When the reaction MoCl5 → MoCl4* + Cl* at a full inhibitor layer of 1-octanethiol (bound by OctSH → C8H17S* + ½ H2; 5.9 per nm²), less one molecule per cell, on bare Mo(110) (1.54 nm² cell, gas at 10 Pa) is calculated with transition-state theory on r2SCAN+rVV10 (remark: not checked against measurements; each molecule is taken to wait as the bound ion; from a constrained structure, not a true saddle; the adsorbed precursor is ionized, so this holds only at about one per cell; the inhibitors move aside, over an unknown barrier; the reference layer relaxed to a lower form; the top may be a constrained point on the way into the layer; with estimated vibrations), the log10 of the net turnover frequency in s⁻¹ at 250 °C, neglecting competing reactions is 1.7, the log10 of the net turnover frequency in s⁻¹ at 400 °C, neglecting competing reactions is 1.9 and the log10 of the net turnover frequency in s⁻¹ at 550 °C, neglecting competing reactions is 1.4.
We ran r2SCAN+rVV10 on SiH3(NEt2) adsorbed on hydroxylated anatase TiO2(001), with 4.7 terminal OH per nm² (coverage 0.78 per nm², intact) (remark: the real surface's reconstruction is left out; at best metastable, as a reacted form is lower in r2SCAN+rVV10) and found that its shortest bond length between an N atom of the adsorbate and an Ti atom of the surface is 2.30 angstrom, its shortest bond length between an H atom of the adsorbate and an Ti atom of the surface is 1.85 angstrom, its shortest bond length between an Si atom of the adsorbate and an O atom of the surface is 1.69 angstrom, its largest Si-H bond length change upon adsorption is 0.214 angstrom, its largest Si-N bond length change upon adsorption is 0.159 angstrom and its largest C-N bond length change upon adsorption is 0.034 angstrom.
When a Si atom (in C3H9Si; bonded to 3 C, and to O of the surface) of the adsorbed product of the step O-H* + SiMe3(NMe2) → O-SiMe3* + HNMe2 on dried amorphous SiO2, with strained, exposed Si and 1.4 free OH per nm² (coverage 0.69 per nm²) is calculated with HSE06 ΔSCF on r2SCAN+rVV10 geometries (remark: its lab check passed, but had no case like this; one small patch, and a learned potential made the glass; the surface is metastable, as it has a lower form; the product may have lower forms), the Si 2p3/2 core-level binding energy (CLBE, from the surface's pre-adsorption vacuum level, aligned to one measured peak) is 106.36 eV and the ΔEB(Si 2p3/2) relative to the substrate line is -2.49 eV.
When a random distribution of B on the Si sublattice of NiSi₂ in Fm3̄m, cubic (18% of Si sites, equivalent to 12.1 per 100 total lattice sites) is calculated with DFT (PBEsol), the typical B–B NN distance is 3.04 angstrom, the typical interatomic distance from boron to the closest nickel atom is 2.15 angstrom, the typical interatomic distance from boron to the closest silicon atom is 2.39 angstrom, the typical Ni–Ni NN distance is 3.53 angstrom, the typical interatomic distance from nickel to the closest silicon atom is 2.25 angstrom and the typical Si–Si NN distance is 2.58 angstrom.
When a freestanding ZrO₂ thin film with (111) surfaces and 3 cation layers derived from the cubic P4̄3m structure (bare surfaces, constrained to its original symmetry) is calculated with r2SCAN+rVV10 (remark: not checked against measurements; keeps its phase only while its symmetry is held), the average nearest-neighbour bond length in cation plane 1 starting from the higher-vacuum-level face is 2.184 angstrom, the average nearest-neighbour bond length in cation plane 2 starting from the higher-vacuum-level face is 2.178 angstrom and the average nearest-neighbour bond length in cation plane 3 starting from the higher-vacuum-level face is 2.181 angstrom.
We ran HSE06 ΔSCF on an O atom (bonded to 2 Si at 1.63 Å with an angle of 154°; 4.5 Å into the amorphous Si4O5N2 from the interface) in a stack of Si₄O₅N₂ layer on the (001) surface of silicon (remark: atoms' shifts narrowly missed their lab check; one small model of the interface) and found that its O 1s CLS vs. mean BE inside a-Si₄O₅N₂ is 0.14 eV.
When the first transition state (TS1) along the pathway by which HF breaks the Si–Ge bond of Si(GeH₃)F₂-GeH₃ (a cluster representing SiGe) in water (3 further explicit waters, etchant at 1 mol/L, associative path; at this point: Si-F forms and H transfer) is calculated with B3LYP-D4/C-PCM, the d(Si–Ge) for the bond to the leaving group is 2.391 angstrom, the absolute value of the imaginary frequency is 156 cm⁻¹, the incipient Si–F bond length is 2.416 angstrom and the angle between the forming bond and the leaving-group bond is 79 deg.
When anatase TiO2 with 1 Zn for Ti and 2 Ta for Ti in 8 formula units (lowest arrangement found, stress-free, space group Cm) is calculated with r2SCAN+rVV10 (remark: not checked against measurements), the shortest unit-cell edge is 3.797 angstrom, the intermediate unit-cell length is 3.808 angstrom, the maximum lattice parameter is 9.811 angstrom, the volume per f.u. is 35.47 Å^3 and the Δr_max from ideal atomic positions is 0.21 angstrom.
When Si-O bond scission in Si(CH₃)(OH)₂-OSiH₃ (low-k SiCOH cluster model) by aqueous OH⁻ in the presence of N(CH₃)₄⁺ (1 M pre-complexed etchant, +3 explicit H2O, associative route) is calculated with PBE0-D3(BJ)/SMD//B3LYP-D4 (remark: this method missed its lab check), the Gibbs free energy of activation ΔG‡ at 25 °C for the greatest climb from the reactants or any previously reached minimum is 65.8 kJ mol⁻¹ and the log10 of the per-bond transition state theory rate in s⁻¹ at 25 °C with 1 M preformed etchant complex is 1.3.
When a free-standing (112) film of 8 cation layers cut from tetragonal (P42/nmc) Hf0.5Zr0.5O2 (indexed on a 3.6 × 3.6 × 5.2 Å cell, Hf and Zr in alternate planes, with 3 HF taken up on each face per 37 Å² cell) is calculated with r2SCAN+rVV10 (remark: not checked against measurements; it may have no barrier to the lower form; rough, as the bare film leaves this phase; only metastable), the E_ads per HF on the clean slab (negative if exothermic) is -2.057 eV.
When Fe_Ir in Ir in Fm3̄m, cubic is calculated with DFT (PBEsol), the m_loc(Fe defect), sign relative to the total moment of the cell is 2.38 μB.
When the reaction N-SiH2I* + H → N-SiHI* + H2 (hydrogen abstraction by a radical; following N-H* + SiH2I2 → N-SiH2I* + HI; the grafted Si is bonded to one NH of the surface) on β-Si₃N₄(0001) slab with 6.0 NH₂ and 6.0 NH surface sites per nm² (slab area 1.50 nm² per cell) is calculated with HSE06-D3(BJ)//r2SCAN+rVV10, the calculated E_gap (thin slab, incl. surface states, before reaction) is 4.44 eV, the vacuum-referenced highest occupied level of the unreacted slab is -5.41 eV, the E_LUMO of the slab vs. vacuum (before the step) is -0.97 eV, the calculated thin-slab Eg including surface states after reaction and desorption of any gaseous byproduct is 2.47 eV, the position of the slab's highest filled level on the vacuum scale following the reaction and release of any volatile product is -5.30 eV and the slab LUMO energy relative to vacuum after the reaction step (any gaseous product removed) is -2.83 eV.
We ran r2SCAN+rVV10 on the reaction PH3(g) → PH2* + H* (dissociative adsorption; PH2 goes to the Si atom and H to the Ge atom) at the two atoms of one dimer (bare Si and bare Ge) on otherwise H-covered Si(001)-2×1 (2.36 nm² cell) and found that its d(P–Si) at the TS (bond formed) is 2.28 angstrom, its d(H–Ge) at the TS (bond formed) is 2.07 angstrom, its TS bond length of the P–H bond that is cleaved is 1.58 angstrom and its lower limit of the transition-state imaginary frequency is 847 cm⁻¹.
When the reaction Ti(CH3)Cl3* → Ti(CH2)Cl3* + H* on Si-terminated C54-TiSi2(111) is calculated with rev-vdW-DF2, the C-H bond length in the transition state (breaking bond) is 1.56 angstrom, the ν‡ (magnitude of the imaginary frequency, fixed slab) is 1034 cm⁻¹, the net atomic Bader charges summed over the adsorbate in the transition state is -1.11 e and the ΔZPE‡ (forward) is -0.15 eV.
We ran r2SCAN+rVV10 on the band of the torsion of OH bonded to Hf (mixed with the Hf-O stretch of OH bonded to Hf; one mode per cell) at the reacting site before the step O-H* + SiMe2(NMe2)2 → O-SiMe2(NMe2)* + HNMe2 on hydroxyl-terminated monoclinic HfO₂(1̄11) with 2.3 terminal and 2.3 bridged OH per nm² (supercell cross-section 1.3 nm²) (remark: not checked against measurements) and found that its IIR per cell (E ⊥ surface) is 61 km/mol.
We ran PBE0-D3(BJ)//ωB97X-D3(BJ) on gaseous CoI(CO)3⁺ (doublet, cation of: tricarbonyliodocobalt) (remark: a ground state's spin is unsure) and found that its ΔE_elec (quartet − doublet) is 0.15 eV.